{"compound": "Bi2Sb2Se3TeS2", "space_group": "Pm", "method": "PBE+D3(BJ)", "calculated VBM–CBM gap [eV]": 0.17}
{"compound": "Lu4P2S3", "space_group": "P-6m2", "system": "Si_{P} (site 2 of 2), 1 in 6", "method": "r²SCAN+rVV10", "remark": "doubtful", "total magnetic moment per cell [μ_B]": 0.407, "largest atomic spin magnetic moment [μ_B]": 0.073}
{"compound": "β-tin nitride(0001) surface", "system": "3.5 Å film", "method": "PBE", "surface formation energy [J m⁻²]": 0.79}
{"compound": "Al7Cu", "space_group": "Cmmm", "system": "neutral Cu_{Al} (next to 11 Al and 1 Cu), 32-atom cell", "method": "PBE", "density of states within about 0.4 eV of the Fermi energy [states/eV per atom]": 0.375}
{"compound": "Cd2SeTe", "space_group": "R3m", "system": "I_{Se}, 1 in 7", "method": "PBEsol", "calculated largest Eg near the Fermi energy [eV]": 0.225, "calculated electronic gap between occupied and empty levels [eV]": 0.000}
{"compound": "AlInO3(10-10) surface", "space_group": "P63/mmc", "system": "8.5 Å film", "method": "PBEsol", "surface formation energy [J m⁻²]": 1.08}
{"compound": "InScN2", "space_group": "P2/m", "method": "PBEsol", "G_VRH [GPa]": 113.3, "E_Hill [GPa]": 284.8, "isotropic Poisson ratio (VRH)": 0.257}
{"compound": "beta-silicon nitride(0001) surface", "system": "4.4 Å film", "method": "PBE", "valence band maximum below the vacuum level [eV]": 5.84}
{"compound": "CuAu-type BiNa(110) surface", "system": "14.4 Å film", "method": "r2SCAN", "⟨dNN⟩ [Å]": 3.271, "film thickness measured between the outermost atomic centers [Å]": 12.48, "closest atom–atom distance [Å]": 3.173}
{"compound": "CdHgS2", "space_group": "Pca21", "system": "(100) surface, 7.2 Å film", "method": "r2SCAN", "⟨dNN⟩ [Å]": 2.460, "film thickness measured between the outermost atomic centers [Å]": 5.463, "closest atom–atom distance [Å]": 2.411}
{"compound": "rock salt manganese(II) oxide(110) surface", "system": "9.4 Å film", "method": "PW91", "remark": "not the ground state", "density of states within about 0.2 eV of the Fermi energy [states/eV per atom]": 0.581, "electron spin polarization in an energy window around EF [%]": 20.37, "largest atomic spin magnetic moment [μ_B]": 4.253}
{"compound": "ScZnAlO4", "space_group": "R3m", "method": "rigid-ion Morse (force field)", "C44 [GPa]": 78.00, "isotropic Poisson ratio (VRH)": 0.340, "longitudinal sound velocity vl (polycrystalline) [km/s]": 8.143, "transverse sound velocity vt of the polycrystalline aggregate [km/s]": 4.009, "ΘD (elastic) [K]": 609.0}